DFT results

| crystal | symmetry | system | theory | adsorption energy of H by HSE06+D4 [eV] | adsorption energy of OH by HSE06+D4 [eV] | adsorption energy of H less that of OH by HSE06+D4 [eV] |
|---|---|---|---|---|---|---|
| Zr$_6$N$_5$ | C2/m | (131) surface | the study of adsorption in HSE06+D4 (starting from r²SCAN's structures) | -0.74 | -1.47 | 0.73 |